Calculated properties

crystal & symmetry & case & theory & result \\
\hline
CaZnSi$_{3}$O$_{8}$ & P-1 & Be interstitial & the study of a defect (r²SCAN, against HSE06's band edges) & mid-gap defect formation energy in the most favourable chemical-potential limit 2.04 eV; interstitial formation energy at mid-gap (elemental reference) -0.66 eV \\
kyanite (Al2SiO5) & P-1 & interstitial Ga & the study of a defect (r²SCAN, against HSE06's band edges) & mid-gap defect formation energy in the most favourable chemical-potential limit 5.47 eV; interstitial formation energy at mid-gap (elemental reference) 5.47 eV \\
ZnSnAsP & I2$_{1}$2$_{1}$2$_{1}$ & O interstitial & the study of a defect (r²SCAN, against HSE06's band edges) & mid-gap defect formation energy in the most favourable chemical-potential limit 1.47 eV; interstitial formation energy at mid-gap (elemental reference) -1.71 eV \\
pyrochlore LHO & Fd-3m & Ni interstitial & the study of a defect (r²SCAN, against HSE06's band edges) & mid-gap defect formation energy in the most favourable chemical-potential limit 2.67 eV; interstitial formation energy at mid-gap (elemental reference) 2.67 eV \\
barium metatitanate (BaTiO$_{3}$) & Amm2 & F interstitial & the study of a defect (r²SCAN, against HSE06's band edges) & mid-gap defect formation energy in the most favourable chemical-potential limit 2.97 eV; interstitial formation energy at mid-gap (elemental reference) -0.40 eV \\
BiNbO4 & Pnna & interstitial Ag & the study of a defect (r²SCAN, against HSE06's band edges) & mid-gap defect formation energy in the most favourable chemical-potential limit 2.35 eV; interstitial formation energy at mid-gap (elemental reference) 2.35 eV \\
ZnIn4P4S & R3m & Ge on P's site & the study of a defect (r²SCAN+rVV10, against HSE06's band edges) & mid-gap defect formation energy in the most favourable chemical-potential limit 0.56 eV \\
Ta$_{9}$VO$_{25}$ & I-4 & Rh substituting for vanadium & the study of a defect (r²SCAN, against HSE06's band edges) & mid-gap defect formation energy in the most favourable chemical-potential limit 2.93 eV \\
HfTi3O8 & P2/c & Co on Ti's site & the study of a defect (r²SCAN, against HSE06's band edges) & mid-gap defect formation energy in the most favourable chemical-potential limit 1.08 eV \\
NaB3 & P4/mbm & Rh on Na's site & the study of a defect (r²SCAN, against HSE06's band edges) & mid-gap defect formation energy in the most favourable chemical-potential limit 2.24 eV; formation energy of the defect on its preferred site (Fermi level at midgap, most favourable chemical potentials) 2.24 eV \\
ordered MgTe$_{0.5}$Se$_{0.5}$ & R3m & In substituting for Mg & the study of a defect (r²SCAN+rVV10, against HSE06's band edges, with one trapped carrier's self-interaction removed) & mid-gap defect formation energy in the most favourable chemical-potential limit 0.21 eV \\
In3GaO6 & Ia-3 & interstitial F & the study of a defect (r²SCAN, against HSE06's band edges, with one trapped carrier's self-interaction removed) & mid-gap defect formation energy in the most favourable chemical-potential limit 1.57 eV; interstitial formation energy at mid-gap (elemental reference) -1.26 eV \\
Bi$_{4}$GeSe$_{7}$ & P-3m1 & As interstitial & the study of a defect (r²SCAN+rVV10, against HSE06's band edges) & mid-gap defect formation energy in the most favourable chemical-potential limit 1.04 eV; interstitial formation energy at mid-gap (elemental reference) 0.92 eV \\
brookite titanium(IV) oxide & Pbca & P interstitial & the study of a defect (r²SCAN, against HSE06's band edges) & mid-gap defect formation energy in the most favourable chemical-potential limit -4.09 eV \\
Ag2In2Se3S & C2 & Cd on In's site & the study of a defect (r²SCAN+rVV10, against HSE06's band edges) & mid-gap defect formation energy in the most favourable chemical-potential limit 0.67 eV \\
BaTa$_{6}$O$_{16}$ & Amm2 & Ti substituting for Ta & the study of a defect (r²SCAN, against HSE06's band edges) & mid-gap defect formation energy in the most favourable chemical-potential limit 0.66 eV \\